6-cation-layer rutile (P42/mnm) TiO2(110) slab in vacuum, 2×1 cell, bare, doped with 2 N for O and 1 O vacancy per 38 Å² cell, dopants in the middle layers by r2SCAN+rVV10 (remark: not checked against measurements) -> mean Δ(bond vector) far from dopants 0.02 Å